Calculated properties

Crystal & Case & Method & Remark & E_TS − E(separated reactants) [eV] & E_TS − E_IS, with the adsorbed state as initial state (IS) [eV] \\
\hline
amorphous SiO2 with 4.1 OH per nm² & reaction O-H* + Hf(NMe2)4 → O-Hf(NMe2)3* + HNMe2 (Hf(NMe2)4 = tetrakis(dimethylamido)hafnium) at a full inhibitor layer of pivalic acid (bound by tBuCOOH + OH* → C5H9O2* + H2O; 2.8 per nm²), 1.45 nm² cell & ωB97M-V//r2SCAN+rVV10 & not checked against measurements; an unconfirmed saddle; one patch of a glass that a learned potential made; the slab has a lower form & -0.65 & 0.20 \\